DFT results

| Compound | Symmetry | Method | Remark | Energy of mixing from RbAlS2 and RbAlSe2 in the C2/c structure [meV/atom] |
|---|---|---|---|---|
| Rb2Al2SeS3 | P1 | HSE12s | doubtful: it includes the strain energy of another functional's geometry | 1.357 |